{"compound": "amorphous InGaZnO4 of low density (4.75 g/cm³)", "system": "In atom (neighbours O at 2.09, 2.10, 2.11, 2.12 and 2.15 Å; nearest metal Zn at 2.97 Å; 4.78 Å from the defect) at an O vacancy (charge +1; the missing O was bonded to 1 In and 2 Zn; nearest metals In at 1.9 Å, Zn at 2.4 Å, Zn at 2.7 Å, Ga at 3.2 Å and Ga at 3.4 Å)", "method": "LAK on r2SCAN geometries", "remark": "not checked against measurements; a learned potential made the glass; the isotropic part lacks core polarization; this form is never the stable one in HSE06", "¹¹⁵In hyperfine tensor average (Axx + Ayy + Azz)/3 [MHz]": 143, "smallest-magnitude principal value of the ¹¹⁵In hyperfine tensor [MHz]": 142, "principal value of A(¹¹⁵In) with the second-largest magnitude [MHz]": 142, "¹¹⁵In hyperfine coupling tensor principal component (largest in magnitude) [MHz]": 145}
{"compound": "amorphous In-Ga-Zn oxide (In:Ga:Zn = 2:1:1)", "system": "In atom (neighbours O at 2.06, 2.13, 2.19, 2.26 and 2.34 Å; nearest metal In at 3.04 Å; 2.49 Å from the defect) at an O vacancy (charge +1; the missing O was bonded to 4 In; nearest metals In at 1.9 Å, In at 2.3 Å, In at 2.5 Å, In at 2.7 Å and In at 3.6 Å)", "method": "DFT-r2SCAN", "remark": "not checked against measurements; a learned potential made the glass; this method's Ga and In couplings were 30 to 70% too small in two measured radicals; the isotropic part lacks core polarization; this form is never the stable one in HSE06", "¹¹⁵In hyperfine tensor average (Axx + Ayy + Azz)/3 [MHz]": 171, "smallest-magnitude principal value of the ¹¹⁵In hyperfine tensor [MHz]": 163, "principal value of A(¹¹⁵In) with the second-largest magnitude [MHz]": 164, "¹¹⁵In hyperfine coupling tensor principal component (largest in magnitude) [MHz]": 187}